* Rh2Ga2Ge (P-3m1, #164): vdW-DF3-opt1 density of states within about 0.4 eV of the Fermi energy 0.530 states/eV per atom